{"formula": "ordered W0.5Mo0.5Te0.5Se1.5", "sg": "#187", "xc": "r²SCAN+rVV10", "electron effective mass in the ab plane [m_0]": 0.51}